First-principles data

We ran HSE06 on the (0 1 0) surface of monoclinic NaAuI3 (C2/m, #12) (8.1 Å thick film) and found that its computed minimum direct band gap is 1.832 eV.
When a 2D form of monoclinic BiSbSeTe2 (Cm, #8) (1-layer slab) is calculated with vdW-DF, the computed minimum direct band gap is 1.045 eV.
When the (0 1 0) surface of monoclinic AgZnInSe3 (Cm, #8) (8.3 Å thick film) is calculated with r2SCAN+D3(BJ)-ATM, the computed minimum direct band gap is 1.599 eV.
We ran LDA on a sheet of Ge2Bi2S5 (P-3m1) (2 layers) and found that its computed minimum direct band gap is 0.656 eV.